Calculated properties

Na3Ce2ThS6 (sodium cerium thorium sulfide) (space group C2/m); DFT-r2SCAN; ΔHf: -2.02 eV atom⁻¹
platinum triiodide (space group C2/c); r²SCAN+rVV10; ΔHf: -0.18 eV atom⁻¹ [experiment: PtI3 (phase not stated): formation enthalpy -36.4 kJ/mol (298 K)]
AgAu3S2 (silver gold sulfide) (space group R-3m); r²SCAN+rVV10; ΔHf: -0.06 eV atom⁻¹
K3La2TbSe6 (potassium lanthanum terbium selenide) (space group C2/m); r²SCAN+rVV10; ΔHf: -2.08 eV atom⁻¹
intermetallic AgAl4 (space group R-3m); DFT-r2SCAN; ΔHf: -0.01 eV atom⁻¹
AgSb2Se4 (space group C2/m); r²SCAN+rVV10; ΔHf: -0.20 eV atom⁻¹
HfZnGa (space group P63/mmc); DFT-r2SCAN; ΔHf: -0.44 eV atom⁻¹
NiLaBC (space group P4/nmm); DFT-r2SCAN; ΔHf: -0.40 eV atom⁻¹